gaseous Sn(CH2Ph)Cl3⁻, doublet, anion of: (benzyl)trichlorotin | ωB97X-D3(BJ) | largest Cl–Sn–Cl bond angle 155 degrees